Computed values

r2SCAN gives CaAuF5 (space group P-1, triclinic) a calculated derivative of the smallest direct gap with respect to ln V of -0.56 eV and an incompressibility K of 17.0 GPa. r2SCAN gives Ce2O(CN2)2 (space group C2/c) an on-site magnetic moment m_Ce of 0.94 μ_B.